DFT results

Formula	Space group	Functional	Remark	net magnetic moment μ [μB per atom]
sperrylite (PtAs2)	-	r2SCAN	-	0.00
Ti2GeSe	Pmma	r2SCAN+rVV10	-	0.00
Lu2Se3	R-3c	r2SCANh	-	0.00
ordered MgSe0.5S0.5	Pnma	r2SCAN	-	0.00
HfSb	Cmcm	r2SCAN	the magnetic order is undecided	0.00
Ba2SrB3O3N3	Cc	HSE06	-	0.00
AgTa2Se4	Pmc21	r2SCAN	-	0.00
tetragonal Ba2YTaO6	-	r2SCAN	-	0.00
LaY2AuO6	P-1	r2SCAN	-	0.00
Sc3TiC2	R-3m	r2SCAN	-	0.00
Y7ThB16	P6/mmm	LDA	-	0.00
CaSn2Ru(SO4)6	R3	HSEsol	-	0.00
InSn4Te	R-3m	r2SCAN	-	0.00
NaCu6Rh9O18	C2/m	r2SCAN	the magnetic order is undecided	0.00
Sc2ZrC2Bi2	R3m	r2SCAN+D4	-	0.00
LiNbO2F2	P21/c	r2SCAN+rVV10	-	0.00
NaBiHf2O6	R3	r2SCAN	-	0.00
Ti3CuBi	P4/nmm	r2SCAN	-	0.00
Zr4SnS8	R-3m	r2SCAN	-	0.00
MgPH	Ama2	HSE06	-	0.00
B5CN4	Pmma	PBEsol	-	0.00
ThHfTa2N6	Pmc21	r2SCAN	-	0.00
Heusler Ni2NbSn	-	r2SCAN	-	0.00
CaIr2Ge2	I4/mmm	r2SCAN	-	0.00
LaY3N4	Pmn21	r2SCAN	-	0.00
Rh6RuTe8	P-3m1	r2SCAN+rVV10	-	0.00
RhGeRuTe3	P21	r2SCAN+rVV10	-	0.00
Sr7LaIr4Ta4O24	P1	r2SCAN	-	0.00
MoCrAl3Si	Pc	PBEsol	-	0.00
Ca2Sc2O5	R-3m	r2SCAN+rVV10	-	0.00
Ca2ZrO4	Pbam	r2SCAN	-	0.00
CuMgHgInS4	I-4	HSE06	-	0.00